We ran r2SCAN meta-GGA on Pd₆Si₂B [P6̄2m, #189] and found that its permittivity at 633 nm (ε1) is 5.8 and its permittivity at 633 nm (ε2) is 15.
When PdNi₃Ca₂Ge₄ [P4̄m2, #115] is calculated with r2SCAN meta-GGA, the permittivity at 633 nm (ε1) is -8.2 and the permittivity at 633 nm (ε2) is 11.
We ran r2SCAN meta-GGA on SnCo₂Ti₂ [R3̄m, #166] and found that its permittivity at 633 nm (ε1) is 6.2 and its permittivity at 633 nm (ε2) is 27.
We ran r2SCAN meta-GGA on Mg4Pd4Pt5 [I4/m] and found that its permittivity at 633 nm (ε1) is -10 and its permittivity at 633 nm (ε2) is 23.
We ran r2SCAN meta-GGA on NiCoTi₄ [P4/mmm, #123] and found that its permittivity at 633 nm (ε1) is 1.8 and its permittivity at 633 nm (ε2) is 25.
We ran r2SCAN meta-GGA on Cu₃PtSr₄ [Pmm2, #25] and found that its permittivity at 633 nm (ε1) is -5.0 and its permittivity at 633 nm (ε2) is 13.
When SnRh₃B [I4/mcm, #140] is calculated with r2SCAN meta-GGA, the permittivity at 633 nm (ε1) is 1.1 and the permittivity at 633 nm (ε2) is 23.
When SnPd₄Mg₅ [P4/mmm, #123] is calculated with r2SCAN meta-GGA, the permittivity at 633 nm (ε1) is -17 and the permittivity at 633 nm (ε2) is 11.